amorphous phase of In-Ga-Zn-O with 1:3:2 cation stoichiometry, H atom (neighbours Ga at 1.60 Å (which has 3 O); nearest O at 2.59 and 2.65 Å) at an O vacancy holding one H (charge +1; as H on metal; the missing O was bonded to 1 In and 3 Ga; nearest metals Ga at 1.6 Å, Ga at 2.3 Å, In at 2.4 Å, Ga at 2.5 Å and Ga at 3.1 Å); HSE06 on r²SCAN geometries (remark: such values missed their lab check, which had only other elements; a learned potential made the glass); ²H quadrupolar coupling constant (C_Q): 0.070 MHz; electric field gradient asymmetry parameter: 0.03
amorphous In2O3, H atom (of a hydroxyl; nearest O at 0.989 and 1.84 Å; its O has In at 2.14 Å (which has 5 O), In at 2.25 Å (6 O)) at interstitial H (charge +1; as a hydroxyl; nearest metals In at 2.7 Å, In at 2.7 Å, In at 2.8 Å, In at 3.1 Å and In at 3.3 Å); HSE06 on r²SCAN geometries (remark: such values missed their lab check, which had only other elements; a learned potential made the glass; includes a lasting rearrangement of the glass); ²H quadrupolar coupling constant (C_Q): 0.224 MHz; electric field gradient asymmetry parameter: 0.03
InGaZnO4 (amorphous, quench rate = 270 K/ps), H atom (of a hydroxyl; nearest O at 0.976 and 2.23 Å; its O has Zn at 2.05 Å (which has 4 O), Ga at 2.06 Å (5 O), In at 2.59 Å (6 O)) at interstitial H (charge +1; as a hydroxyl; nearest metals Ga at 2.4 Å, Zn at 2.5 Å, Zn at 2.6 Å, In at 2.9 Å and Zn at 2.9 Å); DFT-r2SCAN (remark: such values missed their lab check, which had only other elements; a learned potential made the glass; includes a lasting rearrangement of the glass); ²H quadrupolar coupling constant (C_Q): 0.265 MHz; electric field gradient asymmetry parameter: 0.02
amorphous In-Ga-O with In:Ga = 1:2, H atom (of a hydroxyl; nearest O at 0.978 and 1.74 Å; its O has Ga at 1.92 Å (which has 5 O), In at 2.27 Å (6 O)) at interstitial H (charge -1; as a hydroxyl; nearest metals Ga at 2.3 Å, Ga at 2.6 Å, Ga at 2.7 Å, In at 2.8 Å and Ga at 3.1 Å); LAK on r²SCAN geometries (remark: such values missed their lab check, which had only other elements; a learned potential made the glass; metals trap two of the electrons, and in HSE06 such forms are almost never as stable as charge +1; includes a lasting rearrangement of the glass); ²H quadrupolar coupling constant (C_Q): 0.245 MHz; electric field gradient asymmetry parameter: 0.11
amorphous In-Ga-O with In:Ga = 3:1, H atom (neighbours Ga at 1.58 Å (which has 3 O), In at 1.94 Å (5 O); nearest O at 2.50 and 2.75 Å) at an O vacancy holding one H (charge -1; as H on metal; the missing O was bonded to 1 In and 2 Ga; nearest metals Ga at 1.8 Å, In at 2.0 Å, Ga at 2.7 Å, Ga at 3.0 Å and Ga at 3.5 Å); HSE06 on r²SCAN geometries (remark: such values missed their lab check, which had only other elements; a learned potential made the glass; it may ionize in a larger cell; metals trap two of the electrons, and in HSE06 such forms are almost never as stable as charge +1); ²H quadrupolar coupling constant (C_Q): 0.096 MHz; electric field gradient asymmetry parameter: 0.19
amorphous phase of In-Ga-Zn-O with 1:1:2 cation stoichiometry, H atom (neighbours In at 1.73 Å (which has 4 O), Zn at 1.88 Å (3 O); nearest O at 2.44 and 2.50 Å) at an O vacancy holding two H (charge 0; as two H on metals; the missing O was bonded to 1 In and 3 Zn; nearest metals Zn at 1.8 Å, In at 2.1 Å, Zn at 2.1 Å, Zn at 2.6 Å and Zn at 3.5 Å); HSE06 on r²SCAN geometries (remark: such values missed their lab check, which had only other elements; a learned potential made the glass); ²H quadrupolar coupling constant (C_Q): 0.061 MHz; electric field gradient asymmetry parameter: 0.36
amorphous phase of In-Ga-Zn-O with 3:1:1 cation stoichiometry, H atom (of a hydroxyl; nearest O at 0.972 and 2.21 Å; its O has Ga at 1.94 Å (which has 4 O), Zn at 2.06 Å (4 O)) at interstitial H (charge +1; as a hydroxyl; nearest metals Ga at 2.4 Å, Zn at 2.7 Å, Zn at 2.8 Å, Zn at 2.9 Å and Ga at 3.0 Å); DFT-r2SCAN (remark: such values missed their lab check, which had only other elements; a learned potential made the glass); ²H quadrupolar coupling constant (C_Q): 0.281 MHz; electric field gradient asymmetry parameter: 0.04
amorphous In-Ga-Zn oxide (In:Ga:Zn = 2:1:2), H atom (of a hydroxyl; nearest O at 1.005 and 1.58 Å; its O has In at 2.12 Å (which has 6 O), Zn at 2.15 Å (5 O), In at 2.34 Å (6 O)) at interstitial H (charge +1; as a hydroxyl; nearest metals In at 2.5 Å, In at 2.7 Å, In at 2.8 Å, Zn at 2.8 Å and In at 2.9 Å); HSE06 on r²SCAN geometries (remark: such values missed their lab check, which had only other elements; a learned potential made the glass; includes a lasting rearrangement of the glass); ²H quadrupolar coupling constant (C_Q): 0.178 MHz; electric field gradient asymmetry parameter: 0.04
amorphous phase of In-Ga-Zn-O with 5:1:3 cation stoichiometry, H atom (of a hydroxyl; nearest O at 0.988 and 1.76 Å; its O has In at 2.25 Å (which has 6 O), In at 2.33 Å (5 O), In at 2.42 Å (6 O)) at interstitial H (charge -1; as a hydroxyl; nearest metals Zn at 2.6 Å, In at 2.8 Å, In at 2.9 Å, In at 3.1 Å and In at 3.1 Å); DFT-r2SCAN (remark: such values missed their lab check, which had only other elements; a learned potential made the glass; metals trap two of the electrons, and in HSE06 such forms are almost never as stable as charge +1; includes a lasting rearrangement of the glass); ²H quadrupolar coupling constant (C_Q): 0.223 MHz; electric field gradient asymmetry parameter: 0.04
amorphous phase of In-Ga-Zn-O with 4:2:3 cation stoichiometry, H atom (neighbours Zn at 1.70 Å (which has 3 O), Zn at 1.75 Å (3 O), In at 2.39 Å (5 O); nearest O at 2.67 and 2.76 Å) at interstitial H (charge -1; as H on metal; nearest metals Zn at 1.7 Å, Zn at 1.8 Å, In at 2.4 Å, In at 3.2 Å and Ga at 3.2 Å); DFT-r2SCAN (remark: such values missed their lab check, which had only other elements; a learned potential made the glass; usually not the lowest form at this charge; includes a lasting rearrangement of the glass); ²H quadrupolar coupling constant (C_Q): 0.049 MHz; electric field gradient asymmetry parameter: 0.65
amorphous phase of In-Ga-Zn-O with 1:1:4 cation stoichiometry, H atom (neighbours Zn at 1.62 Å (which has 3 O), Zn at 1.80 Å (3 O), Zn at 2.23 Å (4 O); nearest O at 2.46 and 2.82 Å) at an O vacancy holding one H (charge -1; as H on metal; the missing O was bonded to 1 In and 3 Zn; nearest metals Zn at 1.6 Å, Zn at 1.8 Å, In at 2.0 Å, Zn at 2.1 Å and Zn at 3.5 Å); DFT-r2SCAN (remark: such values missed their lab check, which had only other elements; a learned potential made the glass; it may ionize in a larger cell; metals trap two of the electrons, and in HSE06 such forms are almost never as stable as charge +1); ²H quadrupolar coupling constant (C_Q): 0.054 MHz; electric field gradient asymmetry parameter: 0.62
amorphous phase of In-Ga-Zn-O with 5:1:6 cation stoichiometry, H atom (neighbours Ga at 1.65 Å (which has 3 O), In at 1.89 Å (4 O); nearest O at 2.75 and 2.76 Å) at an O vacancy holding one H (charge +1; as H on metal; the missing O was bonded to 1 In, 1 Ga and 1 Zn; nearest metals Ga at 1.8 Å, In at 2.0 Å, Zn at 2.8 Å, In at 3.4 Å and Zn at 3.7 Å); HSE06 on r²SCAN geometries (remark: such values missed their lab check, which had only other elements; a learned potential made the glass); ²H quadrupolar coupling constant (C_Q): 0.072 MHz; electric field gradient asymmetry parameter: 0.34
amorphous phase of In-Ga-Zn-O with 1:3:6 cation stoichiometry, H atom (neighbours Zn at 1.64 Å (which has 4 O), Zn at 1.69 Å (3 O); nearest O at 2.72 and 2.73 Å) at interstitial H (charge -1; as H on metal; nearest metals Zn at 1.6 Å, Zn at 1.7 Å, Zn at 2.7 Å, Zn at 3.0 Å and Zn at 3.0 Å); LAK on r²SCAN geometries (remark: such values missed their lab check, which had only other elements; a learned potential made the glass; usually not the lowest form at this charge; the sign means little, as η is near 1); ²H quadrupolar coupling constant (C_Q): 0.048 MHz; electric field gradient asymmetry parameter: 0.92
amorphous In-Zn oxide (In:Zn = 1:1), H atom (of a hydroxyl; nearest O at 1.065 and 1.36 Å; its O has In at 2.15 Å (which has 6 O), In at 2.24 Å (5 O), In at 2.36 Å (6 O)) at interstitial H (charge +1; as a hydroxyl; nearest metals In at 2.6 Å, In at 2.6 Å, In at 2.7 Å, In at 2.8 Å and In at 2.8 Å); HSE06 on r²SCAN geometries (remark: such values missed their lab check, which had only other elements; a learned potential made the glass; includes a lasting rearrangement of the glass); ²H quadrupolar coupling constant (C_Q): 0.086 MHz; electric field gradient asymmetry parameter: 0.03
amorphous Ga-Zn oxide (Ga:Zn = 2:1), H atom (neighbours Ga at 1.57 Å (which has 3 O); nearest O at 2.66 and 2.73 Å) at an O vacancy holding one H (charge +1; as H on metal; the missing O was bonded to 2 Ga and 2 Zn; nearest metals Ga at 1.8 Å, Zn at 2.1 Å, Ga at 2.4 Å, Zn at 2.6 Å and Ga at 3.4 Å); HSE06 on r²SCAN geometries (remark: such values missed their lab check, which had only other elements; a learned potential made the glass); ²H quadrupolar coupling constant (C_Q): 0.078 MHz; electric field gradient asymmetry parameter: 0.05
amorphous phase of In-Ga-Zn-O with 10:1:1 cation stoichiometry, H atom (neighbours In at 2.00 Å (which has 5 O), In at 2.13 Å (5 O), In at 2.16 Å (4 O); nearest O at 2.63 and 2.76 Å) at an O vacancy holding two H (charge 0; as two H on metals; the missing O was bonded to 4 In; nearest metals In at 2.1 Å, In at 2.2 Å, In at 2.3 Å, In at 2.3 Å and In at 3.4 Å); HSE06 on r²SCAN geometries (remark: such values missed their lab check, which had only other elements; a learned potential made the glass; the sign means little, as η is near 1); ²H quadrupolar coupling constant (C_Q): -0.028 MHz; electric field gradient asymmetry parameter: 1